Computed values

Na₅WSbS₈ (P4̄, No. 81) / DFT-r2SCAN / heat of formation -0.96 eV atom⁻¹
calcium oxide (CaO) / DFT-r2SCAN / heat of formation -3.23 eV atom⁻¹ [experimental value: formation enthalpy -635.09 kJ/mol]